Calculated properties

PET-OMAD-S (machine-learned potential) gives trigonal Cd2HgSe2Te [#156] a mean atomic volume of 30.3 Å³ per atom.
DFT-LDA predicts that B1 niobium carbide has an average DOS within approximately ±0.4 eV of the Fermi level of 0.378 states/eV per atom.
MS1 predicts that tetragonal intermetallic Ti3VMn4 [#123] has an average DOS within approximately ±0.4 eV of the Fermi level of 1.041 states/eV per atom.
HSE06 hybrid DFT gives monoclinic Cd3Zn2Te5 (cadmium zinc telluride) [#8] a compression modulus of 42 GPa.
HISS+SOC gives the (010) surface of wolframite-type gallium niobate (11.1 Å thick layer) a calculated band gap of 5.20 eV.
r2SCAN meta-GGA gives hexagonal Ta4GaC3 (tantalum gallium carbide) [#194] a ΔEf of -0.70 eV per atom.
DFT-LDA gives tetragonal intermetallic RhPd2Cu5 [#139] a calculated band gap of 0.00 eV.
DFT (PBEsol) gives the (100) surface of B5As3Sb2 [C2] (11.7 Å film) a surface formation energy of 1.66 J/m2.
r²SCAN+D3(BJ) gives Cl substituting for I in Ba2MgS2I2 [I4/mmm] (1 in 18) a calculated max. energy gap near EF of 2.811 eV and a calculated highest occupied to lowest unoccupied eigenvalue gap of 2.811 eV.
DFT (PBEsol) predicts that the (311) surface of cubic trinickel silicide [#221] (5.2 Å thick layer) has an average DOS within approximately ±0.2 eV of the Fermi level of 0.883 states/eV per atom.
DFT (PBEsol) predicts that the (110) surface of cubic intermetallic MnFeNiGa [#216] (6.0 Å thick layer) (remark: doubtful) has an average DOS within approximately ±0.2 eV of the Fermi level of 1.034 states/eV per atom, a spin polarization ratio near the Fermi energy of 8.27 % and a maximum site-projected spin moment of 3.163 μB.
MACE-MPA-0 (machine-learned potential) predicts that orthorhombic Ta4Nb2MoWCo4 [#38] has a ΔEf of -0.19 eV per atom.
DFT-LDA predicts that the (110) surface of tetragonal NiAlS2 (nickel aluminum sulfide) [#122] (5.5 Å thick layer) has an electron work function of 5.39 eV.
HSE06 hybrid DFT gives the (11-20) surface of rhombohedral Pb3CdTe4 (lead cadmium telluride) [#166] (6.7 Å thick layer) a valence band maximum below the vacuum level of 5.04 eV.
DFT (PBEsol) gives the (100) surface of tetragonal intermetallic MnFe2Ni3 [#129] (10.4 Å thick layer) an average DOS within approximately ±0.2 eV of the Fermi level of 1.244 states/eV per atom, a spin polarization ratio near the Fermi energy of -13.72 % and a maximum site-projected spin moment of 3.798 μB.
DFT (PBEsol) predicts that Co substituting for Ni in V6IrNi [Pm-3] (1 in 4) has a ΔE_sub of -0.16 eV.
HISS gives the (110) surface of XA-type Fe2CoSi (5.9 Å thick layer) an average DOS within approximately ±0.2 eV of the Fermi level of 0.234 states/eV per atom, a spin polarization ratio near the Fermi energy of 36.75 % and a maximum site-projected spin moment of 3.248 μB.
DFT (PBEsol) gives monoclinic NaAgF2 (sodium silver fluoride) [#12] (remark: doubtful) a directionally averaged hole effective mass (harmonic mean) of 1.362 m_e.
r²SCAN+SOC predicts that the (101) surface of tetragonal Hf3Ge2 (hafnium germanide) [#127] (9.7 Å thick layer) (remark: doubtful: it includes the strain energy of another functional's geometry) has a surface formation energy of 2.28 J/m2.
DFT (PBEsol) gives the (11-20) surface of rhombohedral Sr2AsCl [#166] (8.9 Å thick layer) an electron affinity of 2.58 eV.
rev-vdW-DF2 predicts that orthorhombic Sn4Zn4Te3Se5 [#35] (remark: doubtful) has an average DOS within approximately ±0.4 eV of the Fermi level of 0.137 states/eV per atom.
PBEsol+DMFT gives trigonal intermetallic CoAgAl2 [#164] a long-time d-shell moment in the paramagnet (maximum over sites) of 0.388 μB, a maximum equal-time d-shell moment of 1.403 μB and a ratio of the quasiparticle effective mass to the band mass of 1.728.
SCAN+rVV10 predicts that triclinic Mo2RuTe4 (molybdenum ruthenium telluride) [#2] (remark: doubtful: it includes the strain energy of another functional's geometry) has a ΔEf of -0.32 eV per atom.
HSE06 hybrid DFT gives a neutral Ta vacancy (V_Ta) in hexagonal intermetallic HfTaPd6 [#194] (relative to the pure elements, supercell of 48 atoms) (remark: doubtful: it includes the strain energy of another functional's geometry) a formation enthalpy of 1.29 eV.
PBEsol+D3(BJ) gives a neutral In-on-Sb antisite in In4PAsSb2 [P-4m2] (32-atom cell, from the pure elements) (remark: doubtful: it includes the strain energy of another functional's geometry) a formation enthalpy of 1.29 eV.
MS-PBEl gives As at the Ir position (As_Ir) (site 1 of 2) in orthorhombic intermetallic TaIr [#51] (1/12 substitution) (remark: doubtful: it includes the strain energy of another functional's geometry) a ΔE_sub of 1.37 eV.
r2SCAN meta-GGA predicts that Cl at the N position (Cl_N) in w-boron nitride (with 2.78% chlorine) (remark: doubtful: the cell's symmetry or starting geometry may have kept it from a lower structure) has an a of 2.562 Å, a unit cell dimension c of 4.248 Å, an avg. dopant–NN distance (4 neighbors) of 1.852 Å and a relative change in volume per atom of 2.369 %.
r²SCAN+D3(BJ)-ATM gives the (10-10) surface of rhombohedral intermetallic MgSc4PtCu2 [#166] (5.4 Å thick layer) (remark: doubtful: it includes the strain energy of another functional's geometry) a surface formation energy of 1.60 J/m2.
DFT (PBEsol) gives Ag2Cd2Ga2TeSe5 [P1] a ΔEf of -0.41 eV per atom.
PET-OMat-S (machine-learned potential) gives orthorhombic GaAlSb2 (gallium aluminum antimonide) [#29] a compression modulus of 45 GPa.
DFT (PBEsol) gives AgCo4MnTe8 [F-43m] a calculated band gap of 0.00 eV.
DFT (PBEsol) gives triclinic AgInZrTe3 (silver indium zirconium telluride) [#2] a calculated highest occupied to lowest unoccupied eigenvalue gap of 0.000 eV.